Simulation summary

Formula, Case, Theory, Remark, Result
amorphous SiO2 with 4.1 OH per nm², "reaction O-[C3H9Si]* + MoOF4 → O-MoOF3* + [C3H9Si]F at a full inhibitor layer of (dimethylamino)trimethylsilane (bound by SiMe3(NMe2) + H* → SiC3H9* + C2H7N; 2.8 per nm²), 1.45 nm² cell, gas at 10 Pa", transition-state theory on ωB97M-V//r2SCAN+rVV10, not checked against measurements; an unconfirmed saddle; one patch of a glass that a learned potential made; the slab has a lower form; with estimated vibrations, "Arrhenius activation energy Ea with the adsorbed state as initial state, T = 400 °C 1.00 eV; log10(k/s⁻¹) from the adsorbed state at 400 °C 3.8; log10 of the reverse rate constant in s⁻¹ at 400 °C 2.3; base-10 logarithm of the reactive sticking coefficient, 400 °C -9.5"
amorphous Si3N4 with 4.3 NH2 and 4.3 NH per nm², "reaction N-H* + HfCp(NMe2)3 → N-Hf(C5H5)(NMe2)2* + HNMe2 (HfCp(NMe2)3 = (cyclopentadienyl)tris(dimethylamido)hafnium) at a full inhibitor layer of 2,2,6,6-tetramethyl-3,5-heptanedione (enol) (bound by Hthd + NH2* → C11H19O2* + NH3; 1.7 per nm²), 1.16 nm² cell, gas at 10 Pa", transition-state theory on optB88-vdW//r2SCAN+rVV10, "not checked against measurements; from a constrained structure, not a true saddle; its edge-sharing tetrahedra may be unusually reactive; one patch of a glass that a learned potential made; the slab has a lower form; with estimated vibrations", "Arrhenius activation energy Ea with the adsorbed state as initial state, T = 250 °C 7.44 eV; log10(k/s⁻¹) from the adsorbed state at 250 °C -60.7; base-10 logarithm of the reactive sticking coefficient, 250 °C -71.1"